MnP-type PdGe [Pnma], element: Pd
functional: r2SCAN, harmonic
RMS displacement of Pd along one axis at 298 K (r2SCAN): 0.083 Å